First-principles data

| formula | system | functional | remark | permeability activation energy EΦ per atom referenced to F2(g) [eV] | diffusion activation energy [eV] |
|---|---|---|---|---|---|
| additional F atom in a-W36Si14N50 | in one cell, at the highest saddle of the easiest endless path, with nearby atoms Si 1.92, W 2.13, N 2.16 Å away, without zero-point energy | r²SCAN | not checked against measurements; a cell of the glass isn't fully settled; the settled glass's own saddles weren't calculated, which makes the barrier unsure; for H in metallic glasses such barriers are mostly above the measured ones; a learned potential made the glass | -0.98 | 3.01 |